Computed values

Q: What does DFT-HSE06 give for TlSn2Br5 (I4/mcm)?
A: The theoretical minimum direct band gap is 3.20 eV.

Q: What does r2SCAN with the gap of HSE06, with independent particles give for Hf3TiSn4O12 (R-3)?
A: The maximum refractive index over all polarization directions at a wavelength of 532 nm is 2.24.

Q: What does r2SCAN+rVV10 give for ZrFeRuSn (F-43m)?
A: The net spin moment is 0.00 μ_B/atom.

Q: What does DFT-r2SCAN give for Na2CuAs (Cmcm)?
A: The ΔH_f is -0.47 eV atom⁻¹.